First-principles data

HSE06 run on bixbyite indium oxide, fluorine–fluorine complex (F_O–F_i), charge +1, spin 1/2, about C1 symmetry, nucleus: F with 3 In at 2.12 to 2.28 Å and 1 F at 2.41 Å, part of the defect, 4.31 Å from the atom with the most spin (remark: in a test radical the isotropic part was over 25% off the all-electron value) finished: principal value of A(¹⁹F) with the smallest magnitude = 0.58 MHz, ¹⁹F hyperfine A-tensor eigenvalue with the second-largest absolute value = -2.87 MHz, principal value of A(¹⁹F) with the largest magnitude = -3.48 MHz, core-electron contribution A_1c to the ¹⁹F Fermi contact term = -0.55 MHz
HSE06 run on monoclinic hafnium oxide, fluorine–fluorine complex (F_O–F_i), charge +1, spin 1/2, on the O site with 3 Hf at a mean 2.08 Å, about C1 symmetry, nucleus: F with 1 O at 2.13 Å, 3 Hf at 2.22 to 2.47 Å and 1 F at 2.29 Å, part of the defect, 2.13 Å from the atom with the most spin (remark: a lower, rearranged state exists; in a test radical the isotropic part was over 25% off the all-electron value) finished: principal value of A(¹⁹F) with the smallest magnitude = 164 MHz, ¹⁹F hyperfine A-tensor eigenvalue with the second-largest absolute value = 168 MHz, principal value of A(¹⁹F) with the largest magnitude = 616 MHz, core-electron contribution A_1c to the ¹⁹F Fermi contact term = -102 MHz
HSE06 run on alpha-quartz silica, fluorine–phosphorus complex (FO–PSi), charge +1, spin 1/2, about C1 symmetry, nucleus: F with 1 Si at 1.59 Å, part of the defect, 2.87 Å from the atom with the most spin (remark: this charge is never the stable one; in a test radical the isotropic part was over 25% off the all-electron value) finished: principal value of A(¹⁹F) with the smallest magnitude = 11.6 MHz, ¹⁹F hyperfine A-tensor eigenvalue with the second-largest absolute value = 11.7 MHz, principal value of A(¹⁹F) with the largest magnitude = 18.9 MHz, core-electron contribution A_1c to the ¹⁹F Fermi contact term = -0.34 MHz
HSE06 run on hexagonal gallium nitride, fluorine–fluorine complex (F_i–F_i), charge -1, spin 1/2, about Cs symmetry, nucleus: F with 1 Ga at 1.92 Å, part of the defect, 2.28 Å from the atom with the most spin, mean of 2 alike (remark: in a test radical the isotropic part was over 25% off the all-electron value) finished: principal value of A(¹⁹F) with the smallest magnitude = 73.7 MHz, ¹⁹F hyperfine A-tensor eigenvalue with the second-largest absolute value = 74.1 MHz, principal value of A(¹⁹F) with the largest magnitude = 284 MHz, core-electron contribution A_1c to the ¹⁹F Fermi contact term = -44.6 MHz
HSE06 run on 4H-silicon carbide, fluorine–vacancy complex (FC–VC), 4H polytype, charge +2, spin 1/2, on the quasi-cubic site of C and the quasi-cubic site of C, about C1 symmetry, nucleus: F with 2 Si at 1.88 to 1.90 Å, part of the defect, 3.73 Å from the atom with the most spin (remark: rough, as it's sensitive to the k-mesh; in a test radical the isotropic part was over 25% off the all-electron value) finished: principal value of A(¹⁹F) with the smallest magnitude = -32.3 MHz, ¹⁹F hyperfine A-tensor eigenvalue with the second-largest absolute value = -35.5 MHz, principal value of A(¹⁹F) with the largest magnitude = -37.7 MHz, core-electron contribution A_1c to the ¹⁹F Fermi contact term = -0.11 MHz
HSE06 run on disilicon dinitride oxide [Cmc21], fluorine–hydrogen complex (F_O–H_i), charge -1, spin 1/2, about Cs symmetry, nucleus: F with 2 Si at 1.90 to 1.94 Å, part of the defect, 1.9 Å from the atom with the most spin (remark: this charge is never the stable one; in a test radical the isotropic part was over 25% off the all-electron value) finished: principal value of A(¹⁹F) with the smallest magnitude = 154 MHz, ¹⁹F hyperfine A-tensor eigenvalue with the second-largest absolute value = 162 MHz, principal value of A(¹⁹F) with the largest magnitude = 547 MHz, core-electron contribution A_1c to the ¹⁹F Fermi contact term = -83.6 MHz
HSE06 run on diamond (carbon), substitutional fluorine dopant (FC), charge -1, spin 1, about C3v symmetry, nucleus: F with 1 C at 1.33 Å, part of the defect, 2.02 Å from the atom with the most spin (remark: in a test radical the isotropic part was over 25% off the all-electron value) finished: principal value of A(¹⁹F) with the smallest magnitude = -31.3 MHz, ¹⁹F hyperfine A-tensor eigenvalue with the second-largest absolute value = -31.3 MHz, principal value of A(¹⁹F) with the largest magnitude = -179 MHz, core-electron contribution A_1c to the ¹⁹F Fermi contact term = -93.1 MHz